Calculations on a peroxo species hosting self-trapped holes (charge state +2) in amorphous In-Ga-Zn-O (cation composition 1:2:1) (on atoms within a few Å of an O site at the top of the valence band, originally bonded to Ga at 1.92 Å, Zn at 1.92 Å, Zn at 1.95 Å, In at 2.41 Å, Fermi level at the conduction band minimum, against the perfect film) with HISS (remark: a learned potential made the glass; not checked against measurements, and a related check on crystals missed; one site in one model) yield a formation energy at charge +2 of 3.65 eV.
With r2SCAN+rVV10, we obtain for one Co atom on free-standing monolayer 1H-WS2 with one W vacancy (where it lands) (remark: this method missed its lab check) a distance from the sheet's mid-plane of 0.00 angstrom.
Calculations on the gas-phase reaction Ta(NEt)H3 → Ta(NEt)H2 + H with PBE0-D3(BJ) (remark: not checked against measurements) yield a bond-breaking enthalpy at 298 K of 323.5 kJ/mol and an entropy of reaction, ΔS_rxn (T = 298 K, P = 1 bar) of 117 J/(mol K).
Calculations on the reaction AlH3(AsH3)(g) → AlH3(g) + AsH3(g) with r2SCAN-D4//ωB97X-D3(BJ) (remark: not checked against measurements) yield a BDE at 0 K of 0.50 eV.
With transition-state theory with Eckart tunneling on PW6B95-D3(BJ)//ωB97X-D3(BJ), we obtain for the vapor-phase conversion of SiF4 and Si2H6 into SiHF3 and SiH3SiH2F by exchange of ligands (remark: not checked against measurements) a common logarithm of the high-pressure limiting rate coefficient in cm³ molecule⁻¹ s⁻¹ at 100 °C of -36.3, a common logarithm of the high-pressure limiting rate coefficient in cm³ molecule⁻¹ s⁻¹ at 200 °C of -31.5, a common logarithm of the high-pressure limiting rate coefficient in cm³ molecule⁻¹ s⁻¹ at 300 °C of -28.3 and a common logarithm of the high-pressure limiting rate coefficient in cm³ molecule⁻¹ s⁻¹ at 400 °C of -26.1.
Calculations on an intermediate of the gas-phase ligand exchange AlH(CH3)2 + AlI3 → AlH(CH3)I + Al(CH3)I2 (singlet, with both the old and the new bonds) with PBE0-D3(BJ)//ωB97X-D3(BJ) (remark: not checked against measurements) yield an enthalpy minus the summed enthalpies of the isolated reactants, all at 298 K of -109.5 kJ/mol.
Calculations on an ordered monolayer of the phosphonic acid C8H19O3P (R-PO(OH)2 → RPO3H* + ½ H2, R = octyl) on pristine Ir(111) (molecules packed at 3.93 per nm², 1 to a cell) with BEEF-vdW on rev-vdW-DF2 geometries (remark: not checked against measurements; a thicker slab probably binds a little more strongly) yield an average reaction energy per adsorbate (uncoated surface and gas as reference, negative = favourable) of -1.21 eV.
With ωB97M-V//ωB97X-D3(BJ), we obtain for gaseous MoCl2(OtBu) (name: (tert-butoxo)dichloromolybdenum) (remark: not checked against measurements) an electron affinity (adiabatic) of 1.66 eV.
With r2SCAN+rVV10, we obtain for the reaction C2H3O2* + H2O → AcOH + OH* at a full inhibitor layer of acetic acid (bound by AcOH → C2H3O2* + ½ H2; 7.4 per nm²) on bare W(110) surface (1.48 nm² of surface per supercell) (remark: this method missed its lab check on layers' densities and losses) a reaction energy before product desorption, relative to the separated reactants of 0.84 eV, a reaction energy from the separated reactants to the separated products of 1.15 eV, a net reaction energy with reactants and products at infinite separation and the surface annealed of 0.74 eV and an E_des of the gaseous product of 0.31 eV.
With ωB97M-V//ωB97X-D3(BJ), we obtain for the gas-phase dissociation GeMeCl3⁺ → GeCl3⁺ + CH3 (remark: not checked against measurements) a dissociation energy D_0 of 1.11 eV.
Calculations on acetone adsorbed on Ru(0001), with a full layer of H in fcc hollows (coverage 0.99 per nm², intact) with r2SCAN+rVV10 (remark: not checked against measurements; at best metastable, as a reacted form is lower in r2SCAN+rVV10) yield an electronic adsorption energy ΔE_ads, exothermic negative of -0.41 eV.
Calculations on the gas-phase reaction GeH3(OMe) → GeH2 + MeOH with CCSD(T)//PBE0-D3(BJ) (remark: not checked against measurements) yield a HTS − H_reactants at 298 K, single step of 232.9 kJ/mol.
Calculations on a gain peak (mostly the Si-H stretch of SiH bonded to three Si) in the infrared difference spectrum (after less before, reacting groups only, field normal to the surface, 20 cm-1 line width) of the step GeH4(g) → GeH3* + H* (at two bonded surface atoms (bare Si and bare Si)) on otherwise H-covered Si(110) (1.3 nm² cell) with r2SCAN+rVV10 (remark: the product may have lower forms) yield a vibrational frequency in the harmonic approximation of 2143 cm-1.
With optB88-vdW//rev-vdW-DF2, we obtain for the reaction Si2Cl6* → 2 SiCl3* on Si-terminated NbSi2(10-12) precovered with 3.9 CH3O per nm² (slab area 1.53 × 10⁻¹⁴ cm² per cell) (remark: the same calculation in rev-vdW-DF2 missed its lab check on clean surfaces' barriers; the surface itself rearranges; the layer rearranges into a higher form than its reference, and a lower one may exist; the clean surface's value is doubtful; only an estimate, as no saddle converged; it binds differently on the clean surface) a ΔΔE_TS (covered − clean, each vs. gas phase) of 0.16 eV.
With B3LYP-D4/C-PCM, we obtain for the third intermediate in the aqueous cleavage of the Si-O bond of SiF3-OSi(OH)2F (a cluster model of SiO2) by HF (3 further explicit waters, etchant at 1 mol/L, associative path; at this point: adduct) a distance between the central Si and the leaving O of 1.909 angstrom.
With binary-encounter-Bethe (BEB) theory on Hartree-Fock orbitals with an ωB97M-V threshold, we obtain for gaseous Me2CO (name: acetone) (remark: not checked against measurements) an electron kinetic energy at the ionisation cross-section peak (E_peak) of 84 eV.